DFT results

Formula, Symmetry, Functional, Formation enthalpy [eV per atom], lab value
KTlSe2, I4/mcm, r²SCAN, -0.8, -
cesium lead fluoride Cs3Pb2F11, #139, PBEsol, -2.3, -
Ce2RuZn4, P4/nmm, PBE, -0.4, -
Hg3BeTe2Cl4, #186, r²SCAN+rVV10, -0.9, -
Zr2Ti3Sn4, P63/mcm, PBE, -0.4, -
cesium lutetium gold oxide CsLu2AuO4, #187, HSE06, -2.5, -
Pt4SbTe3Cl, #166, r²SCAN, -0.4, -
BaLa4Ir2Sn intermetallic, #140, PBE, -0.6, -
CrPSe3, #12, PBE, -0.3, -
Li2CdSiO4, P-42m, r²SCAN, -2.3, -
iron chromium sulfide FeCr3S6, #2, r²SCAN, -0.9, -
AgFeOF2, F222, r²SCAN+U, -1.7, -
calcium bromide CaBr2, #12, r²SCAN+rVV10, -2.3, CaBr2 (Pnnm): formation enthalpy = -682.8 kJ/mol
rubidium lithium silver bromide RbLi2Ag2Br5, #5, r²SCAN, -1.3, -
lithium nickel nitride Li7Ni2N3, #191, r²SCAN, -0.4, -
actinium cobalt oxide AcCoO3, #15, r²SCAN+U, -2.5, -